Relaxed structures from a DFT study of interstitial O near the interface of amorphous ZrO2 on amorphous Al2O3

They can include metastable forms and reference structures, such as a clean host or a free molecule. Learned potentials proposed many of the starting structures, and made any amorphous part.

A periodic cell (Al104O317Zr80, charge -1, net moment 1 μB), relaxed in HSE06:
501
Lattice="11 11 0 -11 11 0 0 0 23.5601" pbc="T T T"
O 0.712 4.509 0.143
Al 3.296 7.121 0.067
Al 3.265 18.126 0.105
Zr 0.022 6.557 0.165
O 0.709 15.504 0.168
Zr 0.019 17.549 0.173
Zr 1.128 9.451 0.394
Zr 4.635 13.241 0.428
Zr -6.37 13.273 0.45
Zr 1.094 20.46 0.407
O -1.374 3.076 0.507
O 3.739 5.395 0.539
O -3.893 7.245 0.55
O 7.141 7.275 0.475
O -8.712 11.142 0.599
O 2.314 11.141 0.594
O -1.382 14.1 0.557
O 3.73 16.406 0.565
Zr -2.862 12.79 0.828
Zr 8.13 12.798 0.805
Zr -6.53 9.977 1.047
Zr 4.482 9.977 1.038
O -0.912 8.279 1.058
Zr -2.975 8.921 1.058
Zr 8.059 8.919 1.054
O -0.897 19.281 1.065
O 1.669 7.539 1.259
O 1.652 18.544 1.279
O 4.376 7.744 1.423
O -6.633 7.756 1.435
O -2.429 10.94 1.439
O 8.576 10.949 1.414
O -3.574 4.978 1.599
O -3.59 16.005 1.599
O 0.868 1.954 1.684
O 6.312 9.802 1.738
O 0.869 12.941 1.688
O -4.703 9.813 1.754
Zr -5.659 5.779 1.899
Zr 5.322 5.77 1.914
O -6.693 12.089 2.011
O 4.356 12.059 1.994
O -6.004 14.67 2.033
O 4.999 14.655 2.006
O -0.771 5.851 2.106
O -0.776 16.854 2.118
Zr 0.01 3.82 2.168
Zr 0.003 14.81 2.177
O 0.769 9.791 2.394
O 0.758 20.797 2.403
O -4.071 12.61 2.558
O 6.966 12.621 2.58
O 3.327 9.846 2.685
O -7.676 9.855 2.702
Zr -8.911 11.589 2.772
Zr 2.087 11.578 2.769
O 1.586 4.323 3.137
Zr -0.38 8.063 3.066
O -2.516 8.939 3.114
O 8.49 8.94 3.112
O 1.595 15.313 3.126
Zr -0.356 19.04 3.074
Zr 2.957 7.913 3.236
Zr 2.975 18.916 3.252
Zr -2.721 5.335 3.397
O 3.909 6.119 3.381
O -4.356 6.683 3.387
O 6.643 6.691 3.388
Zr -3.588 10.796 3.444
Zr 7.412 10.779 3.409
Zr -2.73 16.337 3.398
O 3.924 17.124 3.379
O -1.52 3.59 3.555
Zr -5.817 13.364 3.611
Zr 5.184 13.376 3.592
O -1.524 14.601 3.568
O 1.231 7.1 3.92
O 1.254 18.075 3.911
O -7.707 12.583 4.138
O 3.301 12.57 4.12
O -1.93 11.732 4.183
O 9.045 11.692 4.215
O -4.049 14.93 4.234
O 6.95 14.925 4.215
O -1.615 6.95 4.383
O -1.621 17.943 4.393
O -4.933 9.564 4.46
O 6.087 9.591 4.471
O -10.01 11.717 4.479
O 0.986 11.723 4.469
Zr 2.689 4.963 4.646
Zr 2.679 15.975 4.629
O -6.573 14.893 4.736
O 4.421 14.9 4.702
Zr -3.533 7.957 4.865
Zr 7.463 7.952 4.88
O -0.123 8.964 4.973
Zr -2.654 13.495 5.017
Zr 8.345 13.485 5.006
O -0.098 19.944 4.972
O -7.531 8.389 5.139
O 3.476 8.406 5.11
O -4.487 12.416 5.077
O 6.474 12.46 5.134
Zr -0.61 10.839 5.525
Zr 10.403 10.816 5.529
O -2.533 9.681 5.65
O 1.839 3.386 5.688
O -3.474 5.988 5.703
O 8.507 9.608 5.683
O 1.838 14.387 5.684
O -3.496 16.995 5.745
Zr -8.663 12.386 5.983
Zr 2.328 12.391 5.968
Zr -5.159 15.737 6.035
Zr 5.849 15.747 5.985
Zr -0.067 7.157 6.063
Zr -6.211 9.449 6.148
Zr 4.78 9.45 6.147
Zr -0.093 18.142 6.082
O 1.632 5.928 6.17
O 1.61 16.921 6.16
O -0.985 1.922 6.263
O -0.761 5.187 6.297
O -6.84 11.409 6.298
O 4.137 11.414 6.316
O -0.997 12.923 6.283
O -0.781 16.165 6.305
O 4.175 5.9 6.477
O 4.168 16.891 6.458
O -4.481 8.328 6.649
O -3.242 3.486 6.675
O 6.5 8.336 6.655
O -3.258 14.476 6.696
O -9.717 10.857 6.788
O 1.272 10.866 6.779
Zr 0.763 4.134 7.237
O -6.097 14.24 7.242
O 4.91 14.263 7.193
Zr 0.754 15.126 7.233
O 1.124 8.096 7.45
O 1.118 19.089 7.445
Zr -2.475 5.259 7.508
Zr 5.742 12.415 7.463
Zr -2.489 16.244 7.535
O -1.587 7.314 7.635
Zr -3.187 9.719 7.573
Zr 7.809 9.72 7.578
O -1.089 10.467 7.581
O 9.92 10.464 7.587
O 7.779 11.821 7.646
Zr -5.285 12.391 7.552
Zr 2.893 6.897 7.699
O -3.239 11.821 7.691
Zr 2.892 17.901 7.667
O -1.579 18.285 7.661
O 1.566 2.317 7.93
O -5.181 10.334 7.946
O 5.822 10.364 7.932
O 1.561 13.308 7.931
O -4.545 5.289 7.96
O -7.223 8.726 7.961
O 3.784 8.732 7.96
O -4.559 16.247 8.016
Zr -1.431 1.617 8.243
Zr -1.443 12.613 8.271
O -0.97 3.733 8.407
O -0.974 14.73 8.43
Zr 0.729 9.884 8.458
O 1.569 16.455 8.534
Zr 0.736 20.865 8.459
O 1.575 5.452 8.552
O -7.045 11.965 8.861
O 4.016 12.016 8.92
Zr 5.134 15.235 9.025
Zr -5.873 15.182 9.098
O 6.181 13.423 9.229
O -4.872 13.369 9.322
O 4.116 17.059 9.441
O -0.001 0.726 9.516
O -2.374 5.588 9.535
O 4.117 6.037 9.468
O -2.626 9.271 9.478
O 8.367 9.252 9.476
Zr 4.315 10.052 9.539
O -0.028 11.72 9.544
Zr -6.694 10.029 9.557
O -2.396 16.583 9.558
O 3.252 14.633 9.739
O 3.222 3.631 9.788
O -8.816 10.404 9.816
O 2.196 10.445 9.784
Zr -8.731 12.769 9.783
Zr 2.253 12.783 9.793
Zr -1.527 7.449 9.899
Zr -1.537 18.437 9.915
O 0.07 8.708 10.04
O 0.061 19.689 10.032
O -2.036 2.19 10.104
O -2.046 13.19 10.132
O -5.229 8.502 10.188
O 5.769 8.523 10.178
O 2.311 7.403 10.287
O 2.311 18.393 10.312
Zr 2.161 5.337 10.496
Zr 2.184 16.316 10.465
O 0.823 3.757 10.639
Zr -1.384 4.072 10.608
O 0.868 14.732 10.643
Zr -1.393 15.073 10.629
O -5.192 10.953 10.698
O 5.826 10.963 10.703
O -0.367 6.087 11.089
Zr -6.53 7.282 11.11
Zr 4.473 7.296 11.092
Zr 5.591 12.9 11.104
O -5.407 15.009 11.143
O 5.611 15.051 11.062
O -0.386 17.056 11.098
Zr -3.72 9.628 11.18
Zr 7.288 9.623 11.187
Zr -5.354 12.868 11.286
O 3.65 9.137 11.44
Zr -0.811 0.869 11.451
O -7.332 9.123 11.452
Zr -0.846 11.892 11.502
O -7.285 12.573 11.46
O 3.683 12.623 11.466
O -2.549 7.848 11.566
Zr 1.548 8.957 11.572
O -2.546 18.86 11.594
Zr 1.55 19.95 11.565
O 1.29 1.46 11.73
O 1.279 12.452 11.753
O 8.226 11.347 11.906
O -2.834 11.389 11.935
O -2.743 4.478 12.123
O -2.765 15.458 12.128
O -0.822 2.745 12.245
O 3.264 5.931 12.212
O -4.826 6.563 12.201
O 6.173 6.586 12.196
O 3.255 16.872 12.188
Al -4.463 4.833 12.276
O -0.057 10.127 12.286
O -0.806 13.78 12.258
Al -4.475 15.857 12.307
O -0.076 21.113 12.262
Al 0.878 3.195 12.354
Al 0.899 14.195 12.369
Al -0.215 6.294 12.859
Al -8.277 12.235 12.918
Al 2.719 12.225 12.925
O 6.456 13.106 12.92
Al -0.228 17.274 12.864
O 1.143 7.475 13
O 1.121 18.452 12.997
Al -3.429 7.343 13.094
O -3.992 9.092 13.137
O -4.63 13.047 13.126
Al -3.439 18.357 13.123
O 0.676 4.798 13.205
O 6.981 9.114 13.153
O 0.708 15.8 13.223
O -8.919 10.437 13.311
O 2.099 10.483 13.409
O 2.205 2.917 13.519
Al 8.106 12.345 13.495
Al -2.967 12.328 13.581
O 2.204 13.89 13.565
O -1.882 6.326 13.679
O -1.886 17.313 13.682
Al 2.791 6.595 13.822
O 4.233 11.657 13.829
O -1.188 11.776 13.824
O 9.816 11.755 13.83
Al 2.718 17.541 13.78
O -6.856 11.658 13.909
O -4.358 4.639 14.037
Al 0.304 21.668 14.031
Al -2.575 4.564 14.129
O -7.48 8.126 14.063
O 3.558 8.213 14.143
Al 0.3 10.684 14.064
O -4.351 15.707 14.058
Al -2.585 15.566 14.152
O -2.351 2.829 14.427
Al -7.488 9.957 14.354
Al 3.572 10.033 14.438
Al 5.621 12.53 14.405
O -2.363 13.832 14.456
O 4.383 16.84 14.644
O 4.409 5.92 14.685
O 7.032 11.467 14.694
Al 1.518 4.068 14.834
Al -4.147 9.619 14.828
Al 6.868 9.692 14.832
O -3.939 11.379 14.764
Al -5.475 12.405 14.757
O -4.216 7.336 14.884
O 6.798 7.375 14.916
Al 1.512 15.067 14.861
O 0.861 1.183 15.032
Al -0.778 2.122 15.066
Al -6.115 7.515 15.136
O 0.831 12.19 15.103
Al -0.8 13.12 15.092
O 1.96 5.813 15.236
Al 4.919 7.583 15.202
O -5.869 9.424 15.293
Al 5.421 15.621 15.296
Al -5.555 15.677 15.344
O 1.949 16.81 15.257
O 5.192 9.525 15.426
O -0.212 9.637 15.384
O -0.204 20.644 15.378
O -0.186 3.836 15.476
O 5.235 13.835 15.545
O -0.185 14.831 15.492
O -5.742 13.957 15.643
O 8.233 9.206 15.839
O -2.784 9.147 15.859
O -8.155 10.553 15.899
O -2.572 5.212 15.969
O 3.053 10.788 15.964
O -2.562 16.22 15.99
O 2.35 3.131 16.143
Al -2.791 7.296 16.076
Al -2.789 18.338 16.111
Al -8.785 12.247 16.176
Al 2.171 12.322 16.241
O 2.374 14.175 16.186
O -1.015 7.075 16.381
O -1.014 18.096 16.39
Al 9.331 10.439 16.541
O -5.946 11.76 16.509
O -1.406 12.221 16.497
O 9.629 12.239 16.486
Al -0.768 5.19 16.61
Al -1.746 10.424 16.579
Al -0.773 16.183 16.625
Al 0.034 8.473 16.681
Al 0.066 19.474 16.675
O -6.671 7.367 16.819
O 4.333 7.444 16.865
Al 2.228 6.244 16.974
Al -6.725 10.21 16.99
Al 2.234 17.238 16.993
O 5.833 15.885 17.059
O -5.104 16.042 17.077
Al 4.365 10.316 17.175
O 1.606 7.916 17.329
Al 5.503 13.449 17.322
O 1.622 18.909 17.347
O 5.276 11.778 17.397
Al -5.532 13.245 17.412
Al -3.381 4.718 17.523
O 0.712 5.478 17.531
O -3.789 13.847 17.546
O 7.25 13.886 17.537
Al -3.376 15.64 17.512
O 0.697 16.493 17.551
O -3.647 7.11 17.653
Al 8.504 12.683 17.743
O -3.613 18.225 17.704
O -0.659 9.718 17.814
O -3.007 11 17.843
O 8.038 10.998 17.823
Al -2.507 12.674 17.77
O -0.626 20.725 17.803
Al 2.565 3.346 17.914
O -8.427 12.483 17.879
O 2.461 12.534 17.948
O 3.181 5.187 18.024
Al 5.635 7.647 18.007
Al -5.368 7.669 17.96
O -5.43 9.406 17.964
Al 2.523 14.375 17.976
O -1.414 4.41 18.134
O -1.424 15.338 18.118
O 3.171 16.18 18.073
O 5.578 9.382 18.209
O -7.955 10.03 18.381
O 2.994 10.065 18.397
Al 4.891 5.006 18.592
O -6.625 14.205 18.552
O 4.39 14.179 18.59
Al 4.878 16.013 18.63
O -5.454 11.858 18.674
Al 2.141 8.649 18.861
Al 6.94 10.227 18.922
Al -4.263 10.377 18.901
Al 2.147 19.649 18.879
O 1.192 3.484 19.109
Al 0.187 4.971 19.2
O 1.158 14.541 19.156
Al 0.131 16.04 19.234
O -1.888 2.087 19.317
O -3.402 5.14 19.273
O -5.691 6.627 19.334
O -1.886 13.043 19.349
O -3.378 16.12 19.251
O 5.297 6.6 19.36
Al -0.308 10.373 19.425
Al -8.232 11.478 19.415
Al -0.285 21.382 19.415
Al -3.064 7.01 19.471
Al 2.671 11.496 19.452
Al -2.978 17.951 19.46
O -1.355 7.01 19.714
O -3.561 8.877 19.654
O 7.708 8.852 19.733
O -10.087 11.606 19.708
O -1.25 17.818 19.671
Al -2.201 3.867 19.779
O 0.695 8.987 19.83
O 0.848 11.632 19.76
Al -2.201 14.828 19.786
O 0.676 19.97 19.83
O 1.082 6.228 20.153
O 3.03 7.908 20.167
O 1.124 17.219 20.183
O 3.026 18.914 20.193
O 6.699 11.425 20.284
Al 1.041 2.259 20.383
O -8.213 12.974 20.44
Al 0.991 13.305 20.41
O -5.663 15.434 20.431
O 5.306 15.469 20.447
O -4.221 11.323 20.545
O 2.744 12.993 20.477
Al -0.011 7.567 20.602
O -1.537 10.754 20.595
O 9.477 10.826 20.565
Al -7.02 14.22 20.552
Al 3.959 14.223 20.579
Al 0.016 18.537 20.606
O -0.743 4.244 20.732
Al 8.256 12.3 20.709
O -7.264 10.602 20.79
O 3.739 10.623 20.762
Al -2.706 12.271 20.772
O -0.757 15.213 20.758
Al 2.663 6.303 20.993
Al 2.68 17.299 21.031
O -3.178 14.034 21.069
O 7.822 14.058 21.057
Al -5.3 6.109 21.18
Al 5.703 6.076 21.159
O -3.779 7.017 21.201
O -3.746 17.951 21.169
O 2.959 4.519 21.324
Al 7.242 8.682 21.423
Al -3.822 8.772 21.392
Al -7.077 8.865 21.429
Al 3.955 8.866 21.381
Al 5.262 11.279 21.442
O 2.96 15.515 21.368
Al -5.765 11.284 21.51
O -5.963 13.242 21.622
O 5.055 13.238 21.595
O 5.655 9.359 21.696
O -5.409 9.348 21.845
Al 6.362 14.476 21.845
O 4.308 6.948 21.933
Al -4.637 14.456 21.852
O -6.713 6.94 21.952
O 0.459 2.4 22.083
O 0.444 13.403 22.123
O 0.072 8.067 22.319
Al -1.462 10.605 22.341
Al 9.516 10.646 22.312
O 0.047 19.042 22.313
Al -0.658 3.847 22.544
O 8.452 12.026 22.484
O -2.43 12.052 22.533
O -4.626 5.083 22.587
O -2.643 9.318 22.604
O 8.397 9.313 22.595
Al -0.673 14.838 22.574
O -4.637 16.069 22.589
O 1.938 6.34 22.652
O 1.926 17.336 22.681
O -1.599 5.495 22.954
O -1.602 16.486 22.963
Al 2.477 4.541 23.1
O -7.934 8.916 23.079
O 3.116 8.922 23.053
O 0.07 10.931 23.097
Al 2.473 15.537 23.134
O 0.04 21.949 23.09
O 5.075 11.351 23.221
O -5.957 11.385 23.272
O 2.753 2.775 23.446
Al 1.258 1.537 23.509
Al -3.269 5.711 23.528
Al 1.262 12.527 23.516
O -4.421 13.689 23.512
O 6.569 13.703 23.504
O 2.759 13.769 23.461
Al -3.277 16.706 23.519

A periodic cell (Al104O317Zr80, charge -2), relaxed in HSE06:
501
Lattice="11 11 0 -11 11 0 0 0 23.5601" pbc="T T T"
O 0.724 4.516 0.127
Al 3.305 7.132 0.059
Al 3.255 18.07 0.118
Zr 0.02 6.564 0.157
O 0.701 15.486 0.175
Zr 0.033 17.544 0.188
O 7.185 7.316 0.447
Zr 1.152 9.446 0.394
Zr 4.633 13.235 0.434
Zr -6.357 13.335 0.429
Zr 1.118 20.457 0.407
O -1.342 3.071 0.488
O 3.75 5.407 0.516
O -8.69 11.149 0.544
O -3.864 7.209 0.609
O 2.327 11.142 0.608
O -1.384 14.113 0.572
O 3.709 16.349 0.576
Zr -6.446 9.963 0.805
Zr -2.846 12.782 0.811
Zr 8.146 12.817 0.809
Zr 4.502 9.978 1.042
O -0.892 8.282 1.061
Zr -2.975 8.911 1.069
Zr 8.105 8.94 1.058
O -0.865 19.283 1.086
O 1.694 7.537 1.252
O 1.657 18.511 1.295
O -6.595 7.69 1.385
O 4.392 7.752 1.416
O 8.594 10.971 1.426
O -2.411 10.941 1.459
O -3.541 4.936 1.585
O -3.575 16.041 1.601
O 0.909 1.946 1.68
O -4.696 9.841 1.705
O 6.337 9.809 1.729
O 0.863 12.931 1.687
Zr -5.64 5.781 1.881
Zr 5.332 5.788 1.917
O -6.681 12.146 1.965
O 4.385 12.056 2
O 5.016 14.645 2.001
O -5.977 14.717 2.03
O -0.75 5.848 2.096
O -0.759 16.849 2.124
Zr 0.037 3.807 2.159
Zr 0.007 14.8 2.186
O 0.794 9.779 2.402
O 0.832 20.769 2.421
O -7.599 9.836 2.511
O -4.062 12.628 2.53
O 6.994 12.642 2.603
O 3.348 9.852 2.69
Zr -8.829 11.558 2.728
Zr 2.096 11.576 2.77
O 1.605 4.326 3.129
Zr -0.371 8.059 3.068
O -2.513 8.94 3.119
O 8.503 8.953 3.117
O 1.603 15.31 3.123
Zr -0.292 19.011 3.088
Zr 2.959 7.92 3.228
Zr 3.022 18.948 3.176
Zr -2.706 5.326 3.374
O 3.917 6.131 3.379
O -4.335 6.664 3.381
O 6.652 6.704 3.39
Zr -3.597 10.812 3.414
Zr 7.424 10.786 3.393
Zr -2.721 16.344 3.409
O 3.951 17.143 3.37
O -1.503 3.576 3.539
Zr -5.802 13.376 3.586
Zr 5.19 13.398 3.6
O -1.519 14.601 3.576
O 1.243 7.092 3.913
O 1.319 18.05 3.897
O -7.661 12.549 4.127
O 3.302 12.588 4.112
O -1.936 11.716 4.192
O 9.044 11.681 4.245
O -4.043 14.936 4.232
O 6.965 14.934 4.222
O -1.605 6.943 4.378
O -4.909 9.568 4.449
O -1.599 17.944 4.393
O 6.112 9.614 4.477
O -9.967 11.689 4.457
O 0.987 11.73 4.464
Zr 2.698 4.973 4.646
Zr 2.668 16.031 4.612
O -6.569 14.895 4.726
O 4.419 14.934 4.692
Zr -3.524 7.96 4.86
Zr 7.48 7.964 4.881
O -0.106 8.96 4.969
O -4.48 12.411 5.034
Zr -2.653 13.489 5.013
Zr 8.352 13.49 5.009
O -0.06 19.932 4.974
O 3.488 8.416 5.098
O -7.519 8.482 5.054
O 6.463 12.49 5.164
Zr -0.607 10.832 5.524
Zr 10.438 10.811 5.522
O 1.853 3.381 5.675
O -3.477 6.002 5.724
O -2.502 9.642 5.67
O 8.552 9.571 5.706
O 1.852 14.417 5.68
O -3.486 16.998 5.74
Zr -8.652 12.38 5.958
Zr 2.326 12.411 5.959
Zr -5.159 15.74 6.029
Zr 5.84 15.771 5.986
Zr -0.069 7.151 6.064
Zr -6.21 9.453 6.138
Zr 4.784 9.46 6.142
Zr -0.105 18.152 6.115
O 1.63 5.926 6.168
O 1.607 16.941 6.181
O -0.957 1.936 6.257
O -0.764 5.179 6.288
O -6.83 11.413 6.308
O 4.135 11.424 6.304
O -0.992 12.922 6.275
O -0.78 16.17 6.305
O 4.172 5.898 6.473
O 4.166 16.936 6.46
O -4.487 8.337 6.642
O -3.235 3.484 6.681
O 6.506 8.347 6.653
O -3.252 14.474 6.691
O -9.706 10.861 6.792
O 1.272 10.878 6.774
Zr 0.763 4.124 7.225
O -6.089 14.235 7.233
O 4.902 14.279 7.189
Zr 0.759 15.138 7.23
O 1.13 8.101 7.439
Zr 5.75 12.431 7.439
Zr -2.477 5.257 7.506
Zr -2.488 16.237 7.537
O 1.117 19.098 7.469
O -1.573 7.302 7.641
Zr -3.191 9.72 7.573
Zr 7.818 9.731 7.579
O -1.09 10.472 7.582
O 9.934 10.477 7.586
O 7.791 11.83 7.633
Zr -5.294 12.383 7.571
Zr 2.886 6.901 7.708
O -3.244 11.822 7.67
Zr 2.885 17.903 7.702
O -1.572 18.28 7.675
O 1.566 2.317 7.925
O 3.793 8.736 7.946
O 5.827 10.384 7.921
O 1.559 13.319 7.92
O -4.554 5.29 7.965
O -7.233 8.732 7.95
O -5.181 10.329 7.966
O -4.557 16.244 8.009
Zr -1.419 1.625 8.234
Zr -1.446 12.616 8.26
O -0.965 3.739 8.408
Zr 0.727 9.889 8.448
O -0.976 14.733 8.425
O 1.57 5.442 8.544
Zr 0.74 20.875 8.471
O 1.552 16.462 8.553
O -7.047 11.96 8.874
O 4.006 12.022 8.901
Zr 5.128 15.237 9.03
Zr -5.877 15.177 9.088
O 6.176 13.429 9.225
O -4.875 13.365 9.325
O 0.008 0.736 9.52
O -2.39 5.584 9.534
O 4.126 6.031 9.45
O -2.638 9.26 9.474
O 8.375 9.263 9.475
Zr 4.317 10.061 9.521
O -0.03 11.726 9.529
O 4.109 17.062 9.461
Zr -6.698 10.021 9.569
O -2.399 16.583 9.56
O 3.236 14.646 9.739
O 3.216 3.634 9.775
O -8.816 10.4 9.835
O 2.196 10.447 9.769
Zr -8.743 12.771 9.785
Zr 2.258 12.787 9.777
Zr -1.532 7.443 9.895
Zr -1.537 18.437 9.928
O 0.069 8.7 10.019
O 0.058 19.695 10.042
O -2.037 2.19 10.095
O -2.055 13.192 10.117
O 2.323 7.401 10.226
O -5.249 8.495 10.2
O 5.778 8.532 10.157
O 2.306 18.396 10.324
Zr 2.163 5.337 10.488
Zr 2.172 16.321 10.485
O 0.82 3.757 10.635
Zr -1.394 4.076 10.608
Zr -1.403 15.067 10.627
O -5.21 10.945 10.719
O 5.817 10.968 10.697
O 0.844 14.755 10.653
O -0.38 6.084 11.079
Zr -6.541 7.279 11.142
Zr 4.48 7.298 11.064
Zr 5.611 12.905 11.109
O -5.426 15.016 11.13
O 5.607 15.062 11.067
O -0.398 17.064 11.114
Zr -3.726 9.622 11.181
Zr 7.282 9.631 11.182
Zr -5.377 12.871 11.295
O 3.652 9.133 11.41
Zr -0.82 0.871 11.452
Zr 1.552 8.959 11.546
O -7.343 9.113 11.489
Zr -0.848 11.882 11.49
O -7.313 12.592 11.457
O 3.698 12.651 11.453
O -2.552 7.841 11.566
O -2.552 18.868 11.597
Zr 1.534 19.948 11.589
O 1.272 1.461 11.734
O 1.287 12.471 11.717
O -2.827 11.368 11.916
O 8.207 11.367 11.903
O -2.75 4.482 12.124
O -2.785 15.449 12.122
O -0.838 2.746 12.243
O 3.27 5.95 12.193
O -4.832 6.572 12.223
O 6.171 6.597 12.174
O -0.037 10.138 12.238
O 3.23 16.879 12.228
Al 0.863 3.195 12.347
Al -4.464 4.84 12.283
O -0.825 13.764 12.252
Al -4.494 15.863 12.291
O -0.097 21.113 12.273
Al 0.876 14.183 12.369
Al -0.22 6.304 12.849
O 1.163 7.462 12.932
Al 2.729 12.23 12.897
Al -8.286 12.251 12.924
O 6.452 13.136 12.93
Al -0.246 17.264 12.883
O 1.099 18.445 13.023
Al -3.419 7.346 13.11
O -3.965 9.097 13.145
O 6.977 9.129 13.144
O -4.618 13.042 13.094
Al -3.452 18.362 13.124
O 0.657 4.801 13.188
O 0.684 15.781 13.239
O -8.94 10.446 13.306
O 2.116 10.526 13.368
O 2.179 2.929 13.52
Al 8.095 12.361 13.495
Al -2.988 12.308 13.571
O 2.154 13.848 13.591
O -1.88 6.322 13.685
O -1.91 17.298 13.679
Al 2.787 6.631 13.807
O -1.201 11.738 13.822
O 4.24 11.68 13.818
O 9.8 11.764 13.834
Al 2.692 17.542 13.837
O -6.862 11.67 13.898
O -4.389 15.727 14.039
Al 0.29 21.676 14.044
O -4.366 4.68 14.05
O -7.529 8.132 14.127
O 3.56 8.249 14.124
Al 0.312 10.639 14.053
Al -2.631 15.548 14.126
Al -2.578 4.581 14.156
Al -7.503 9.975 14.339
O -2.374 2.84 14.433
Al 3.56 10.06 14.427
Al 5.616 12.551 14.418
O -2.392 13.815 14.453
O 4.377 5.966 14.683
O 7.027 11.486 14.693
O 4.344 16.87 14.7
Al 1.469 4.103 14.812
Al -4.162 9.628 14.826
Al 6.871 9.708 14.825
O -3.963 11.384 14.762
Al -5.509 12.433 14.823
O -4.203 7.383 14.912
O 6.788 7.403 14.905
Al 1.461 15.025 14.865
O 0.841 1.2 15.033
Al -0.796 2.14 15.066
Al -0.863 13.041 15.125
O 1.916 5.848 15.205
Al -6.135 7.547 15.2
Al 4.911 7.618 15.198
O 0.069 9.36 15.153
O 0.753 12.125 15.19
O -5.887 9.452 15.262
Al -5.622 15.673 15.315
Al 5.412 15.655 15.309
O 1.866 16.773 15.304
O 5.196 9.563 15.42
O -0.206 20.649 15.393
O -0.245 3.879 15.455
O 5.224 13.875 15.537
O -0.225 14.762 15.489
O -5.873 13.992 15.554
O 8.234 9.225 15.833
O -8.162 10.592 15.878
O -2.617 5.23 16.007
O -2.833 9.212 15.954
O 3.054 10.805 15.957
O -2.648 16.217 15.986
O 2.26 3.173 16.138
Al -2.825 7.331 16.147
Al -2.808 18.337 16.11
Al -8.784 12.285 16.155
O 2.321 14.157 16.21
Al 2.132 12.294 16.262
O -1.064 7.094 16.436
O -1.047 18.069 16.388
O -5.909 11.773 16.528
O -1.592 12.202 16.523
O 9.621 12.264 16.493
Al -0.816 5.214 16.629
Al -0.004 8.519 16.617
Al 9.322 10.458 16.552
Al -0.925 16.004 16.628
Al 0.013 19.46 16.69
Al 2.145 6.263 16.942
O -6.562 7.441 16.89
O 4.357 7.535 16.866
Al -6.715 10.22 16.938
Al -2.113 10.524 16.874
O -5.147 16.083 17.047
Al 1.975 17.145 17.049
O 5.794 15.892 17.086
Al 4.383 10.334 17.158
O 1.555 7.918 17.325
Al 5.483 13.503 17.318
O 5.235 11.835 17.366
O 1.549 18.843 17.398
O 0.686 5.444 17.53
Al -3.497 15.518 17.484
Al -3.421 4.759 17.571
O 7.23 13.92 17.561
O -3.65 7.143 17.726
O -0.738 9.805 17.738
Al 8.489 12.713 17.745
Al -5.701 13.021 17.739
O 0.455 16.392 17.657
O -3.61 18.304 17.71
O 8.028 11.029 17.817
O -8.327 12.53 17.836
O -4.042 13.775 17.755
O -1.734 14.815 17.848
O -0.643 20.731 17.817
Al 2.548 3.397 17.882
O -5.404 9.516 17.918
Al -2.484 12.92 17.852
O 3.148 5.255 17.978
Al 5.654 7.715 18.003
O 2.42 12.514 17.969
Al 2.499 14.335 17.998
Al -5.33 7.788 18.071
O -3.198 11.207 18.097
O 3.055 16.198 18.072
O -1.426 4.434 18.166
O 5.603 9.446 18.233
O -7.934 10.001 18.332
O 3.01 10.058 18.384
Al 4.852 5.084 18.547
O 4.332 14.221 18.582
O -6.705 14.298 18.601
Al 4.79 16.079 18.606
Al 2.141 8.644 18.826
Al 6.987 10.238 18.948
Al 2.181 19.644 18.889
O 1.239 3.468 19.144
Al -4.499 10.496 19.082
O -5.928 11.849 19.139
Al 0.204 4.926 19.21
O 1.148 14.531 19.209
O -3.252 16.155 19.168
O -1.897 2.115 19.315
O -3.404 5.169 19.327
O 5.29 6.659 19.339
Al -7.953 11.493 19.346
O -5.705 6.635 19.371
Al -0.33 10.371 19.395
Al 0.215 16.064 19.413
Al -2.929 17.973 19.427
Al -0.214 21.415 19.402
Al 2.678 11.467 19.459
O -1.796 12.982 19.471
Al -3.138 7.039 19.561
O -9.976 11.595 19.638
O 7.784 8.881 19.748
O -1.197 17.803 19.68
Al -2.206 3.888 19.798
O -1.455 7.203 19.784
O -3.892 8.876 19.753
O 0.681 8.991 19.757
O 0.852 11.594 19.781
Al -2.224 14.776 19.772
O 0.704 19.982 19.834
O 1.025 6.25 20.145
O 3.003 7.922 20.165
O 1.173 17.271 20.221
O 3.061 18.917 20.216
O 6.731 11.437 20.3
Al 1.145 2.183 20.375
Al 0.99 13.252 20.422
O -5.63 15.511 20.392
O 5.292 15.462 20.448
O -8.115 12.939 20.481
O 2.747 12.969 20.479
Al -7.027 14.314 20.504
Al -0.038 7.62 20.598
O -1.549 10.655 20.596
O 9.545 10.874 20.558
Al 3.952 14.217 20.58
Al 0.035 18.581 20.624
O -0.746 4.277 20.735
Al 8.286 12.319 20.717
O -0.795 15.257 20.73
O -7.221 10.502 20.844
O 3.758 10.614 20.757
O -4.214 11.236 20.775
Al -2.704 12.208 20.81
Al 2.621 6.335 20.977
O -3.219 14.011 21.036
Al 5.703 6.129 21.133
O 7.836 14.07 21.082
Al 2.719 17.303 21.067
O -3.726 17.96 21.124
Al -5.307 6.084 21.205
O 2.944 4.566 21.29
O -3.804 7.021 21.294
Al -5.898 11.613 21.312
Al 7.279 8.686 21.426
Al 3.97 8.862 21.374
Al 5.28 11.274 21.44
O 2.933 15.494 21.362
Al -7.06 8.837 21.501
Al -3.946 8.798 21.527
O 5.056 13.227 21.584
O 5.681 9.356 21.677
O -5.99 13.425 21.651
Al 6.357 14.462 21.846
O 4.309 6.979 21.921
Al -4.616 14.536 21.857
O 0.491 2.392 22.05
O -6.741 6.863 21.977
O 0.43 13.418 22.117
O 0.098 8.112 22.321
O -5.482 9.136 22.296
Al -1.429 10.556 22.338
Al 9.549 10.664 22.3
O 0.057 19.048 22.331
Al -0.63 3.843 22.526
O 8.477 12.034 22.49
O -2.322 12.058 22.541
O -4.639 5.057 22.613
O 1.935 6.36 22.643
O -2.646 9.311 22.637
O 8.435 9.329 22.589
Al -0.682 14.838 22.589
O -4.631 16.13 22.592
O 1.909 17.303 22.695
O -1.585 5.501 22.948
O -1.594 16.482 22.958
Al 2.482 4.563 23.082
O -8.003 8.854 23.083
O 3.131 8.934 23.052
O 0.106 10.931 23.083
O -10.945 10.951 23.106
O -6.007 11.49 23.13
Al 2.46 15.505 23.134
O 5.076 11.345 23.216
O 2.756 2.807 23.432
Al 1.281 1.543 23.496
Al -3.259 5.702 23.515
Al 1.254 12.513 23.515
O -4.381 13.721 23.495
O 2.748 13.738 23.451
O 6.568 13.674 23.501
Al -3.259 16.731 23.526
